Calculated properties

compound; symmetry; system; theory; remark; result
reaction AlCl* → Al* + Cl* on Al/Rh-terminated RhAl(110) precovered with 4.9 AlCl per nm²; -; slab cell with a surface area of 1.01 nm²; r2SCAN+rVV10//rev-vdW-DF2; "this method puts whole depositions too far uphill; an adsorbed state may be short-lived"; Δ_rE for separately adsorbed species 1.38 eV
adsorbate-free Mo(110); -; "C atom (bonded to 2 H, N and C; one of 4 alike) of intact adsorbed Zr(NEtMe)4, surface coverage 0.65 nm⁻²"; r2SCAN+rVV10; -; "smallest bonded C–H distance 1.09 Å; d_max(C–H) 1.13 Å; d(C–N) 1.47 Å; bond length d(C-C) 1.53 Å; z coordinate relative to the highest non-hydrogen atom of the slab without adsorbate 2.8 Å"
wurtzite BeO; P63mc; interstitial Br, at the global minimum of its migration energy profile; HSE06; "a rival form or path lies close; not checked against measurements"; "lowest principal value of the force dipole tensor at defect charge q = +1, Fermi level at the top of the valence band (positive when it dilates the crystal) 29.5 eV; intermediate principal value of the force dipole tensor (elastic dipole, positive for dilation of the crystal) in the +1 charge state, E_F at the valence band top 35.2 eV; most positive principal value of the elastic dipole tensor for charge state +1, Fermi level pinned at the VBM (positive for an expansive defect) 46.7 eV"
trisilylamine adsorbed on β-Si3N4(0001) with 6.0 OH and 6.0 NH per nm²; -; coverage 0.67 × 10¹⁴ cm⁻², molecular state; rev-vdW-DF2//r2SCAN+rVV10; "not checked against measurements; the surface is metastable, as it has a lower form"; adsorption energy (negative if bound) -0.48 eV
gas-phase dissociation V(O)Et3⁺ (rearranged) → V(O)Et2⁺ + C2H5; -; -; ωB97M-V//ωB97X-D3(BJ); not checked against measurements; dissociation energy at 0 K 2.82 eV
hydrogen atom on iridium (211) at a MeCp precoverage of 1.6 per nm²; -; slab cell with a surface area of 1.82 nm²; r2SCAN+rVV10//rev-vdW-DF2; "the same calculation in rev-vdW-DF2 missed its lab check on clean surfaces; the clean surface's cell may differ in width"; adsorption energy relative to that on the clean surface (positive = destabilized) 0.01 eV
a parallel bilayer of WSi2N4 in AbBcBbA BcCaCcB stacking; -; under a vertical pressure of 4 GPa, sites lettered from the bottom, anions in capitals; rev-vdW-DF2 with spin-orbit coupling; not checked against measurements; "VBM at Γ relative to the vacuum level above -4.997 eV; layer-resolved VBM weight (layer 1, numbered bottom to top) 96 %; layer-resolved VBM weight (layer 2, numbered bottom to top) 4 %; conduction band edge at K with respect to the vacuum level above the slab -3.284 eV; layer 1 contribution to the CBM (layers counted from the bottom) 0.00 %; layer 2 contribution to the CBM (layers counted from the bottom) 100 %"
HCOOH* → COOH* + H* on Ru(10-15) already carrying 5.9 × 10¹⁴ C2H5/cm²; -; slab cell with a surface area of 1.35 nm²; harmonic transition-state theory on r2SCAN+rVV10//rev-vdW-DF2; "the same calculation in rev-vdW-DF2 missed its lab check on clean surfaces' barriers; the layer has a lower arrangement that the search missed; the search may have missed a lower arrangement of the layer; any barrier to entering the layer is left out"; log10 of the reactive sticking coefficient at 300 °C, neglecting site blocking by the layer -3.3